First-principles data

At the transition-state theory on rev-vdW-DF2//r²SCAN+rVV10 (no better than guessing on published processes) level, the initial uptake of (1-ethyl-1,4-cyclohexadiene)(ethylbenzene)ruthenium with no inhibitor on clean Pt(111) surface versus an a-SiO2 surface with 4.1 OH groups per nm² (precursor gas at 10 Pa) (remark: this method missed its lab check on sticking probabilities; first steps on ideal surfaces, not a film's selectivity; one patch of a glass that a learned potential made; the limits are for a further step that takes 1 s or no time; the reference surface relaxed to a lower form; the slab has a lower form; this approach missed its lab check on selectivity; uptake on Pt(111) may be too high; uptake on SiO2 is rough) shows a log10 uptake-rate ratio, Pt(111) over SiO2, at 150 °C (lower bound) of 0.5, a log10 uptake-rate ratio, Pt(111) over SiO2, at 250 °C (lower bound) of 1.4, a log10 uptake-rate ratio, Pt(111) over SiO2, at 350 °C (lower bound) of 2.1, an upper estimate of log10 of the uptake rate on Pt(111) relative to SiO2 at 150 °C of 6.6, an upper estimate of log10 of the uptake rate on Pt(111) relative to SiO2 at 250 °C of 9.2 and an upper estimate of log10 of the uptake rate on Pt(111) relative to SiO2 at 350 °C of 9.3.